Computed values

We ran r2SCAN on r2SCAN+rVV10 geometries on a polar o-phase (Pca21) ZrO₂ (001) film with 6 layers of metal ions and vacuum on both sides (polar axis ∥ c, 1×2 cell (53 Å²), per cell: 2 OH⁻ added on the (+) face, as many H⁺ on the (−) face, 2 mid-film Zr replaced by La, 1 O vacancy) (remark: not checked against measurements; the doped film is only metastable; includes a rearrangement of a face; sensitive to the arrangement of H; its sign can depend on which middle layer the dopants took) and found that its change in the vacuum level difference across the slab relative to the undoped slab (positively polarised face minus negatively polarised face) is -1.46 eV.
We ran LDA on r2SCAN+rVV10 geometries on a free-standing (111) film of 6 cation layers cut from polar orthorhombic (Pca21) HfO2 (polar axis c, 1×2 cell, with 2 × (OH⁻ added on the positive face and H⁺ added on the negative face), doped with 2 La for Hf and 1 O vacancy per 90 Å² cell, dopants in the middle layers) (remark: not checked against measurements; sensitive to the arrangement of H; its sign can depend on which middle layer the dopants took) and found that its change in the vacuum level difference across the slab relative to the undoped slab (positively polarised face minus negatively polarised face) is -0.89 eV.
When a polar o-phase (Pca21) ZrO₂ (111) film with 6 layers of metal ions and vacuum on both sides (polar axis c, with 1 × (OH⁻ added on the positive face and H⁺ added on the negative face), doped with 2 N for O and 1 O vacancy per 46 Å² cell, dopants in the outermost cation layer at the polarization's positive face) is calculated with r2SCAN+rVV10 (remark: not checked against measurements; includes a lasting rearrangement of the host; sensitive to the arrangement of H), the change in the vacuum level difference across the slab relative to the undoped slab (positively polarised face minus negatively polarised face) is -0.23 eV.
When a free-standing (111) film of 6 cation layers cut from polar orthorhombic (Pca21) ZrO2 (polar axis c, 1×2 cell, with 2 × (OH⁻ added on the positive face and H⁺ added on the negative face), doped with 1 Si for Zr per 92 Å² cell, dopants in the outermost cation layer at the polarization's positive face) is calculated with r2SCAN+rVV10 (remark: not checked against measurements; includes a lasting rearrangement of the host; sensitive to the arrangement of H), the change in the vacuum level difference across the slab relative to the undoped slab (positively polarised face minus negatively polarised face) is -0.19 eV.
When a polar o-phase (Pca21) Hf₀.₅Zr₀.₅O₂ (001) film with 6 layers of metal ions and vacuum on both sides (polar c axis, alternate Hf and Zr layers, 1 × 2 in-plane cell, OH⁻/H⁺ passivation (2 of each, OH⁻ on the positive face, H⁺ on the negative face), 2 In-for-Hf substitution and 1 O vacancy per 53 Å² cell, dopants in the outermost cation plane at the positive face) is calculated with r2SCAN on r2SCAN+rVV10 geometries (remark: not checked against measurements; includes a lasting rearrangement of the host; sensitive to the arrangement of H), the change in the vacuum level difference across the slab relative to the undoped slab (positively polarised face minus negatively polarised face) is 0.69 eV.
We ran r2SCAN on r2SCAN+rVV10 geometries on a (0001)-cut slab of B4 (wurtzite, P63mc) ZnO with 7 cationic layers and vacuum on both sides (2×2 cell, with 2 × (OH⁻ added on the positive face and H⁺ added on the negative face), doped with 1 In for Zn and 1 N for O per 36 Å² cell, dopants in the outermost cation layer at the polarization's positive face) (remark: not checked against measurements; sensitive to the arrangement of H) and found that its change in the vacuum level difference across the slab relative to the undoped slab (positively polarised face minus negatively polarised face) is 1.37 eV.
We ran PBEsol on r2SCAN+rVV10 geometries on an m-HfO₂ (-111) slab in vacuum (P21/c, 6 cation layers) (2 H₂O on each face, 2 Al_Hf + 1 V_O per 44 Å² cell, dopants in the surface cation layer) (remark: not checked against measurements; includes a lasting rearrangement of the host; sensitive to the arrangement of H) and found that its vacuum-level offset of the doped film minus that of the undoped film (dopant-side face relative to the opposite face) is -0.78 eV.
We ran r2SCAN on r2SCAN+rVV10 geometries on a polar o-phase (Pca21) HfO₂ (010) film with 6 layers of metal ions and vacuum on both sides (polar axis c, 2×1 cell, bare, 1 Ti for Hf per 53 Å² cell, dopants in the middle layers) (remark: not checked against measurements; its sign can depend on which middle layer the dopants took) and found that its ΔE_vac(doped) − ΔE_vac(undoped), both taken as the originally higher-E_vac face minus the originally lower one is 0.02 eV.